DFT results

NaInTe2 (space group I4/mcm) was studied in PBEsol (remark: without LO-TO splitting), where its highest optical phonon frequency at Γ equals 188 1/cm. H4SnP2F2 (space group C2/m) was studied in r²SCAN+D3(BJ), where its shortest bond length from H to its first coordination sphere equals 1.405 Å and its longest H–neighbour distance in the first coordination sphere equals 1.412 Å.